Calculated properties

| compound | case | method | remark | transition level below conduction band (0/-2) [eV] |
|---|---|---|---|---|
| a-InGaZnO4 with interstitial O | at a site where it rests at charge 0 as a peroxide ion, with O bonded to Zn at 1.95 Å, Zn at 2.06 Å, and O bonded to Ga at 1.90 Å, In at 2.32 Å | HSE06 (relaxed in HSE06) | a learned potential made the glass; not checked against measurements, and a related check on crystals missed; the RPA puts such levels lower in energy; one site in one model | 0.76 |